First-principles data

[HSE06] monoclinic ZrO2 (P21/c), Ge on Zr's site next to a vacancy of O, charge -1, spin 1/2, on the O site with 3 Zr at a mean 2.09 Å, about C1 symmetry, nucleus: O with 1 Ge at 1.88 Å and 2 Zr at 2.05 to 2.16 Å, 1.88 Å from the atom with the most spin: principal ¹⁷O hyperfine value (smallest in size) = -12.2 MHz, principal ¹⁷O hyperfine value (middle in size) = -13.5 MHz, principal ¹⁷O hyperfine value (largest in size) = -29.9 MHz, core-polarization part of the isotropic ¹⁷O hyperfine coupling = 3.55 MHz
[r2SCAN+rVV10 on rescaled r2SCAN geometries] RhAl (rhodium aluminide) (#221), helium in an interstitial position, under 1 bar of He, if no compound forms (remark: not checked against measurements): log10 of the solubility in He atoms per host atom (100 °C) = -81.8, log10 of the solubility in He atoms per host atom (400 °C) = -47.7, log10 of the solubility in He atoms per host atom (800 °C) = -31.9